Simulation summary

We ran MACE-MPA-0 (machine-learned potential) on GeZr₂SiO₈ in Imm2, no. 44 and found that its total energy minus that of the Cmm2 configuration in which 60% of pairs are unlike is -7.104 meV per atom.